CoAl (space group Pm-3m), randomly placed Al vacancies, 11.8 per 100 lattice sites, or 24% of the Al sites, begun with parallel moments | LDA on PBEsol geometries (remark: not fully relaxed) | density of states at the Fermi level 0.79 states/(eV atom)
monoclinic HfO2 (space group P21/c), N on O's site next to a vacancy of O, on the O site with 3 Hf neighbours at a mean 2.08 Å and the O site with 3 Hf neighbours at a mean 2.08 Å, net spin 1 μB at charge +2 and 0 μB at charge +1, in a metastable form at charge +1 | HSE06 (remark: one charge is never the lowest (negative U); such values missed their lab check) | lattice relaxation energy in charge state +2, starting from the relaxed structure of charge state +1 1.18 eV | Huang–Rhys factor in charge state +2, starting from the geometry of charge state +1 36 | effective harmonic phonon energy of the q = +2 potential energy curve in the +2/+1 configuration coordinate diagram 28 meV | lattice relaxation energy in charge state +1, starting from the relaxed structure of charge state +2 1.21 eV | Huang–Rhys factor in charge state +1, starting from the geometry of charge state +2 34 | effective harmonic phonon energy of the q = +1 potential energy curve in the +2/+1 configuration coordinate diagram 30 meV
rutile-phase TiO2 doped substitutionally with 1 Gd in place of Ti and interstitially with 1 H per 16 formula units, minimum-energy configuration among those examined, symmetry P1, at zero applied stress | LDA (remark: not checked against measurements; the rutile cell can't hold a distortion that may lower it; 4f levels left out) | calculated bandgap 1.94 eV
amorphous phase of GeSe, reaction Ge-Ge + CH3OH → Ge-OCH3 + H-Ge of one molecule with one Ge-Ge bond, one typical site, d(Ge–Ge) = 2.47 Å, attacked Ge bound to 2 Se + 2 Ge, leaving Ge to 2 Se + 2 Ge, ∠(attacked–leaving–neighbor) = 91°, 102°, 151° | r2SCAN on r2SCAN+rVV10 geometries (remark: barely checked against measurements; a learned potential made the glass; probably about 0.2 eV too low, to judge by coupled cluster on molecules) | E(TS) − E(free molecule) − E(empty glass) 2.39 eV | E_act with respect to the molecule's most favorable state next to the bond 2.73 eV
In2O3 (amorphous), O atom (bonded to 4 In; 2.77 Å from the defect) at interstitial H (charge -1; as H on metal; nearest metals In at 1.7 Å, In at 2.2 Å, In at 2.6 Å, In at 2.8 Å and In at 2.9 Å) | HSE06 on r2SCAN geometries (remark: such values missed their lab check; a learned potential made the glass; usually not the lowest form at this charge) | oxygen-17 quadrupolar coupling C_Q -1.88 MHz
gaseous TiC8Cl3H17N2 in the saturated vapor over solid Ti2(iPr-amd)2Cl6, molecular crystal, space group P21/c, 2 formula units per primitive cell | rev-vdW-DF2 (remark: this method missed its lab check on differences between like compounds; melting and decomposition are ignored; this method overstates metal-organics' vapor pressures, on average over tenfold; this functional's sublimation energies depend on the pseudopotentials) | vapor mole fraction yi at P_sat = 1 Torr 1
Cu (space group Fm-3m), Ta-Ta pair (Ta on Cu's site), 108-site supercell | PBEsol on rescaled r2SCAN geometries (remark: the same calculation in r2SCAN missed its lab check on indium's pairs in Cu and Ag; the interaction reaches far, so further shells and periodic images may matter) | binding energy Eb in the most energetically favorable arrangement identified (positive values indicate attraction) 0.176 eV
acidic Si–O hydrolysis (cluster: SiF3-OSi(OH)3, model for: SiO2, etchant: aq. H3O⁺), 4 additional explicit H₂O, etchant at 1 mol L⁻¹, associative reaction path | PBE0-D3(BJ)/SMD//B3LYP-D4 (remark: this method missed its lab check; in ωB97M-V/SMD it lies below a neighboring minimum, so is no barrier from that side; probably too high, as the hydronium must stay beside the bond) | Gibbs energy ΔG of transition state 2 (transfer of hydrogen) relative to the infinitely separated reactants at 25 °C 30.5 kJ mol⁻¹